Q: What does r2SCAN give for c-BN(110) covered by Re?
A: The interfacial energy per unit area (γ_int) is 4.08 J/m^2.

Q: What does r2SCAN give for ZnO(10-10) covered by SrGe?
A: The interfacial energy per unit area (γ_int) is -1.59 J/m^2.

Q: What does r2SCAN give for Si(110) covered by TiRu?
A: The interfacial energy per unit area (γ_int) is 0.66 J/m^2.

Q: What does r2SCAN give for ZnO(0001) covered by HfB2?
A: The interfacial energy per unit area (γ_int) is -2.57 J/m^2.

Task: estimate the r2SCAN result for Ti5Si3 on ZnTe(110).
Answer: interfacial energy per unit area (γ_int) 0.94 J/m^2

Task: estimate the r2SCAN result for LaZn on GaN(000-1).
Answer: interfacial energy per unit area (γ_int) -0.24 J/m^2

Task: estimate the r2SCAN result for 4H-SiC(0001) covered by TaPt2.
Answer: interfacial energy per unit area (γ_int) 1.48 J/m^2

Task: estimate the r2SCAN result for Cr3Si on InAlP2(001).
Answer: interfacial energy per unit area (γ_int) 1.66 J/m^2

Q: What does r2SCAN give for Si(110) covered by C49-TiSi2, with interfacial P?
A: The interfacial energy per unit area (γ_int) is 1.10 J/m^2.

Task: estimate the r2SCAN result for Si(001) covered by NiSi, with interfacial Mo.
Answer: interfacial energy per unit area (γ_int) 1.27 J/m^2

Task: estimate the r2SCAN result for diamond(001) covered by Nb3In.
Answer: interfacial energy per unit area (γ_int) 3.38 J/m^2

Q: What does r2SCAN give for Si(001) covered by V3Si, with interfacial As?
A: The interfacial energy per unit area (γ_int) is 1.10 J/m^2.

Q: What does r2SCAN give for AlGaAs2(001) covered by YGa?
A: The interfacial energy per unit area (γ_int) is -0.59 J/m^2.

Q: What does r2SCAN give for GaN(0001) covered by VSn2?
A: The interfacial energy per unit area (γ_int) is 0.68 J/m^2.

Task: estimate the r2SCAN result for Si(110) covered by BaSi, with interfacial W.
Answer: interfacial energy per unit area (γ_int) 0.92 J/m^2

Task: estimate the r2SCAN result for GaSb(001) covered by Nb3Pt.
Answer: interfacial energy per unit area (γ_int) 0.78 J/m^2

Task: estimate the r2SCAN result for CdSe(000-1) covered by Sr.
Answer: interfacial energy per unit area (γ_int) -3.63 J/m^2

Q: What does r2SCAN give for ZnO(0001) covered by MgRh?
A: The interfacial energy per unit area (γ_int) is -0.18 J/m^2.

Q: What does r2SCAN give for BAs(110) covered by CaSi?
A: The interfacial energy per unit area (γ_int) is -0.32 J/m^2.

Q: What does r2SCAN give for Si(110) covered by ErSi, with interfacial Sc?
A: The interfacial energy per unit area (γ_int) is 0.49 J/m^2.

Task: estimate the r2SCAN result for Si(001) covered by Ni2Si, with interfacial O.
Answer: interfacial energy per unit area (γ_int) 0.32 J/m^2

Q: What does r2SCAN give for 3C-SiC(110) covered by Pt2Si?
A: The interfacial energy per unit area (γ_int) is 1.66 J/m^2.

Task: estimate the r2SCAN result for Si(110) covered by IrSi, with interfacial Pt.
Answer: interfacial energy per unit area (γ_int) 0.62 J/m^2

Task: estimate the r2SCAN result for 4H-SiC(0001) covered by Nb6C5.
Answer: interfacial energy per unit area (γ_int) 1.52 J/m^2

Q: What does r2SCAN give for SiGe(001) covered by WC?
A: The interfacial energy per unit area (γ_int) is 2.49 J/m^2.

Task: estimate the r2SCAN result for ZnTe(110) covered by TiSi.
Answer: interfacial energy per unit area (γ_int) 0.94 J/m^2

Q: What does r2SCAN give for Y on CdTe(110)?
A: The interfacial energy per unit area (γ_int) is -2.07 J/m^2.

Task: estimate the r2SCAN result for 4H-SiC(000-1) covered by PtPb4.
Answer: interfacial energy per unit area (γ_int) 1.43 J/m^2

Task: estimate the r2SCAN result for ZnSe(001) covered by PdAs2.
Answer: interfacial energy per unit area (γ_int) 1.14 J/m^2

Task: estimate the r2SCAN result for AlGaAs2(001) covered by LaIr2.
Answer: interfacial energy per unit area (γ_int) 0.31 J/m^2

Q: What does r2SCAN give for PdSn3 on Ge(110)?
A: The interfacial energy per unit area (γ_int) is 0.47 J/m^2.

Task: estimate the r2SCAN result for 3C-SiC(110) covered by NiSb2.
Answer: interfacial energy per unit area (γ_int) 2.27 J/m^2